| Compound | System | Theory | Remark | Result |
|---|---|---|---|---|
| the reaction Ti(CH3)2Cp2* → Ti(CH3)Cp2* + CH3* on Si-terminated C54-TiSi2(111) precovered with 13.2 H per nm² | 1.82 nm² cell | rev-vdW-DF2 | this method missed its lab check on clean surfaces' barriers; the surface itself rearranges; the layer rearranges into a lower form than its reference; the layer has a lower arrangement that the search missed; counts from the reactant's rearranged layer; the top may be too high, as its layer is in a higher form than the reactant's; the search may have missed a lower arrangement of the layer; may include a further rebuilding of the surface; only an estimate, as no saddle converged | E<sub>a</sub> from the adsorbed reactant 0.85 eV |
| the reaction Ru(dmbd)(CO)3* → Ru(dmbd)(CO)2* + CO* on Al-terminated RuAl(100) precovered with 6.2 CH3 per nm² | 1.61 nm² cell, dmbd: 2,3-dimethylbutadiene | r2SCAN+rVV10//rev-vdW-DF2 | the same calculation in rev-vdW-DF2 missed its lab check on clean surfaces' barriers; the barrier may be too high, as the path starts above the reactants' lowest state; a lower path may have been missed; DFT didn't follow the whole path | E<sub>a</sub> from the adsorbed reactant 1.27 eV; transition-state energy relative to the gas-phase reactant 0.43 eV |